Calculations on InGa2Al4N7 (No. 160) with rSCAN yield a calculated Eg (direct) of 1.739 eV.
Calculations on HBr phase III with r2SCAN+D3(BJ) yield a calculated Eg (direct) of 5.260 eV.
Calculations on YRu4Si6 (No. 121) (uniaxial strain ε = -3% along [110]) with MACE-MPA-0 (machine-learned potential) yield a cell volume per atom of 16.4 Å^3/atom.
With TASK, we obtain for RuSb4 (No. 20) a calculated Eg (direct) of 0.625 eV.